delta-WC, -1.2% axial strain in the [0001] direction by DFT (PBEsol) => a-axis length 2.905 Å, c 2.793 Å, density 15.93 g/cc, mean NN distance 2.183 Å, shortest C–neighbor distance in the first coordination shell 2.183 Å, longest C bond length in the first coordination shell 2.183 Å [experimental value: unstrained WC (P-6m2): density 15630 kg/m³ (298 K); unstrained WC (hexagonal, P-6m2): a = 2.9, c = 2.8 Å]
TiSi3C4 (P-4m2), +2% biaxial strain in the (001) plane by DFT (PBEsol) => a-axis length 3.188 Å, c 8.827 Å, density 3.334 g/cc, mean NN distance 1.920 Å, shortest Si–neighbor distance in the first coordination shell 1.902 Å, longest Si bond length in the first coordination shell 1.926 Å
hexagonal MgB2, at 20 gigapascals by DFT (PBEsol) (remark: doubtful; without LO-TO splitting) => top zone-centre optical mode 745 cm-1
Fe3Ag (Pm-3m, #221) by DFT (PBEsol) => isotropic Poisson ratio (VRH) 0.345, longitudinal wave velocity of the polycrystalline aggregate 5.369 km/s, polycrystalline transverse sound velocity 2.610 km/s, elastic Debye temperature θD 375.4 K
CdTe (P6_3/mmc, #194) by DFT (PBE) => formation enthalpy -0.3 eV/atom [experimental value: CdTe (F-43m): formation enthalpy -102.6 kJ/mol (298 K)]
KBrF4 (I4/mcm) by DFT (PBEsol) => compression modulus 22 GPa
TiAgAl2 (P4/mmm) by r2SCAN meta-GGA => elastic Debye temperature θD 459.0 K
SnSi3 (R3m) by DFT (PBEsol) => compression modulus 74 GPa